Calculations on HfAgZn4 (P4/mmm) with PBEsol (remark: without LO-TO splitting) yield a top optical phonon of 186 cm-1.

Calculations on rhombohedral ordered Sr0.5Ca0.5S (R-3m) with LDA yield a mean electron mass of 0.39 m_e.

Calculations on MgAs2O6 (P-31m) with SevenNet-0 (machine-learned potential) yield an energy of formation of -1.63 eV/atom.

With r2SCAN, we obtain for monoclinic PbSiO4 (P2/c) (on the lattice of SnSiO4) a calculated smallest direct gap of 2.092 eV.

With HSE06, we obtain for tetragonal ordered Hg0.8Zn0.2S (I-4m2) (+0.5% uniaxial strain along [100]) a volume of 24.7 Å³/atom.

With r²SCAN+D3(BJ)-ATM, we obtain for tetragonal barium gallate (I41/a) (remark: without LO-TO splitting) a top optical phonon of 672 cm-1.

Calculations on HgMg2S2Se (R3m) with HSE06 yield a lattice constant a of 4.140 Å, a lattice constant c of 30.18 Å, a density of 4.362 g/cm³ and a mean distance to the nearest neighbour of 2.506 Å.

With HSE06, we obtain for tetragonal NiCu5Pt2 (I4/mmm) (+1% biaxial strain in the (100) plane) a volume of 12.8 Å³/atom.